Calculated properties

Within HSEsol, Rb₃KZn₂Pb₂ (No. 6) is found to have a theoretical band gap of 0.55 eV.
Within SOGGA, Hg₅SSeTe₃ (No. 160) (+0.8% isotropic strain within the (0001) plane) is found to have a volume of 31.4 Å³/atom.
Within PET-OMat-S (machine-learned potential), Si₂H₂Cl₄ (No. 14) (remark: doubtful: it includes the strain energy of another functional's geometry) is found to have a formation energy of -0.90 eV/atom.
Fe4PtPdNi2 (Cmmm) (at 10 GPa) was studied in HSE06, where its density of states within about 0.2 eV of the Fermi level equals 0.405 states/eV per atom, its spin polarisation near the Fermi level equals -54.37 % and its largest spin moment on one atom equals 3.250 μB.
Mn₂V₃AlS₈ (No. 166) was studied in PBEsol+DMFT, where its largest lasting moment of a d shell in the paramagnet equals 4.693 μB and its largest instantaneous moment of a d shell equals 4.728 μB.
HfCo₅ (No. 216) was studied in PBEsol, where its formation energy equals -0.16 eV/atom.
TiFe2Ga (Fm-3m) (+1.5% biaxial strain in the (001) plane, other dimensions held) was studied in MACE-MPA-0 (machine-learned potential), where its energy relative to the unstrained cell equals 6.633 meV/atom and its mean in-plane stress, positive in tension equals 5.416 GPa.
TaCo2Al5 (I4/mmm) (at 1.5 GPa) was studied in r2SCAN, where its lattice constant a equals 3.880 Å, its lattice constant c equals 14.18 Å, its density equals 6.748 g/cm³, its mean distance to the nearest neighbour equals 2.467 Å, its shortest distance from Ta to its first shell of neighbours equals 2.744 Å and its longest distance from Ta to its first shell of neighbours equals 2.850 Å.
Ti4N2O5 (I4cm) was studied in AM05, where its electron effective mass equals 1.06 m_e.
antiperovskite Sr₃GeO (No. 62) was studied in MN12-SX, where its refractive index at 193 nm equals 1.221 and its extinction coefficient at 193 nm equals 1.288.
C₇H₉N (No. 15) (P = 3 GPa) was studied in B1WC, where its theoretical smallest direct gap equals 4.824 eV.
Within rVV10, C₂N₂O₆S₂ (No. 15) (P = 1.5 GPa) (remark: doubtful) is found to have a hole mass (harmonic mean over directions) of 6.481 m_e.
Within PBEsol, Ga₄N₂PAs (No. 156) (ordered P3m1 structure with 30% unlike-atom pairs) is found to have a theoretical band gap of 0.00 eV.
In₃TiCu₂O₆ (No. 12) was studied in MACE-MPA-0 (machine-learned potential) (remark: without LO-TO splitting), where its highest zone-center phonon equals 628 cm-1.
Within PBEsol, WAsS₅ (No. 15) is found to have a volume of 21.5 Å³/atom.
AlB₂N₂P (No. 156) was studied in ωB97X, where its theoretical smallest direct gap equals 6.659 eV.